Computed values

formula & system & functional & remark & IS energy referenced to the separated reactants, neutral site and gas-phase H$_{2}$ [eV] & E$_{TS}$ − E(site⁰) − E(H$_{2}$, gas) [eV] & ΔE$_{FS}$ vs. neutral site + H$_{2}$(g) [eV] \\
\hline
unbroken Si–N bond near the interface of nitrided SiO$_{2}$ on (110) silicon & 0.2 Å into the amorphous SiO2 from interface 1, total charge 0, reaction: Si-N + H2 → Si-H + H-N & HISS & one path at one site in one model; may include a change elsewhere in the stack; not checked against measurements & 1.08 & 2.28 & 0.21 \\
O vacancy near the (11$\bar{2}$0)-oriented 4H-SiC/SiO$_{2}$ interface & 5.0 Å into the amorphous SiO2 from interface 1, total charge 0, reaction: Si-Si + H2 → Si-H + H-Si & r²SCAN & one path at one site in one model; not checked against measurements & 0.12 & 2.01 & -0.98 \\